Computed values

RPBE gives a Ga dangling bond (two As and one O neighbours) near the interface of Al2O3 on Ga-terminated GaAs(001) (0.8 Å into the GaAs from interface 1, the upper cation-terminated (001) face of GaAs against Al2O3, total charge 0, reaction: Ga• + H2 → Ga-H + H) (remark: one path at one site in one model; the released atom ends up bonded, not free; the H2 is bound to the site; not checked against measurements) a forward barrier of 0.70 eV, a reverse barrier of 0.59 eV and a reaction energy (final less initial state) of 0.11 eV.
PBEsol gives nitrogen at the commensurate interface between Cu(111) and the Ta-terminated (0001) surface of trigonal Ta2N (interfacial solute density of one atom per 0.72 nm², 13:9 surface cells in coincidence at 13.9°, Ta2N side strained by -1.2% and -1.2%) (remark: not checked against measurements; an idealized interface, with no sites tried inside the Ta2N) a segregation energy from an interstitial site in bulk Cu (negative if bound) (most stable site) of -2.56 eV.
PBEsol ΔSCF on r2SCAN+rVV10 geometries predicts that a Cl atom (bonded to Ge of the surface) of reacted SiH2Cl2 (split into ClH2Si (on Ge) and Cl (on Ge)) on p(2×2) asymmetric-dimer reconstruction of clean Ge(100) (at a coverage of 0.78/nm²) (remark: not checked against measurements; other products may be lower) has a core-level Cl 2p3/2 binding-energy shift (relative to Cl bonded to Si in gaseous SiH2Cl2) of -3.35 eV.
r2SCAN+rVV10 gives HCl on Ir(111) precovered with 0.25 ML O in fcc sites, (2×2) cell (coverage 0.98 × 10¹⁴ cm⁻², molecular state) (remark: at best metastable, as a reacted form is lower in r2SCAN+rVV10) a shortest bond from adsorbate Cl to surface Ir of 2.54 Å, a shortest hydrogen bond (Cl-H···O, from the adsorbate's H to the acceptor) of 2.00 Å and a largest change in Cl-H bond length on adsorption of 0.030 Å.
r2SCAN+rVV10 gives Li and Zr co-doped wurtzite GaN (4.17% and 8.33% of cation sites, respectively) (relaxed lattice parameters and positions (zero stress), one Ga42Zr4Li2N48 SQS, no configurational averaging) a mean Bader charge of Ga of 1.66 e, a mean Bader charge of Zr of 2.31 e, a mean Bader charge of Li of 0.88 e and a mean Bader charge of N of -1.68 e.
RPBE//rev-vdW-DF2 predicts that the loss of one H atom from adsorbed CH3N(CH)CHCN(CH2)CH3 to the Co(0001) surface, leaving CH3N(C)CHCN(CH2)CH3* and H* has an activation barrier from the adsorbed reactant of 0.61 eV.
r2SCAN-D4//ωB97X-D3(BJ) predicts that the gas-phase reaction e + HfHCl3 → HfHCl2 + Cl⁺ + 2e (remark: not checked against measurements) has a thermochemical threshold energy at 0 K of 18.45 eV.
r2SCAN+rVV10 gives 2-atom molybdenum cluster on the (100) surface of copper (lowest-energy structure found, unreacted with the surface) (remark: this method missed its lab check) a binding energy per atom against isolated adatoms (positive if bound) of 1.08 eV, an energy to detach one atom as an isolated adatom of 2.15 eV, an energy per atom relative to the bulk metal of 2.24 eV and a binding energy per atom against free atoms (positive if bound) of 3.75 eV.
HSE06 gives Sb substituting for Ga (SbGa) in GaN (charge +1, spin 1/2, about C3v symmetry, nucleus: Ga with 4 N at 1.95 Å, 3.05 Å from the atom with the most spin) (remark: the isotropic part lacks core polarization) an isotropic ⁶⁹Ga hyperfine coupling a of -7.06 MHz and an axial ⁶⁹Ga hyperfine coupling b (A∥ = a + 2b) of 0.38 MHz.
CCSD(T)//ωB97X-D3(BJ) predicts that the gas-phase dissociative electron attachment e⁻ + ZnMe(nBu) → ZnMe⁻ + nBu (remark: not checked against measurements) has a thermochemical threshold energy at 0 K of 2.23 eV.
r2SCAN+rVV10 gives parallel-stacked bilayer BN sliding from the Ab Bc to the Ab Ca configuration (under a normal load of 0.5 GPa, stacking sequence read from the bottom, uppercase = anion) (remark: not checked against measurements) a lattice constant (fixed at the lone layer's) of 2.498 Å, a change in the electrostatic potential step (vacuum above minus below) of -258.7 mV, a switchable 2D polarization (half the magnitude of the change in the vertical dipole per area) of 1.145 pC/m, a sliding barrier of 5.17 meV per unit cell, a sliding barrier per area of 0.957 meV/Å² and a peak interlayer shear stress of 330 MPa.
r2SCAN ΔSCF gives C on Al's site next to a vacancy of O in alpha-Al2O3 in R-3c (charge +3, atom: C with 3 O at 1.29 to 1.30 Å, part of the defect) (remark: such values missed their lab check) an initial-state part of the C 1s shift (relative to C on Al's site at charge +1) of 0.50 eV.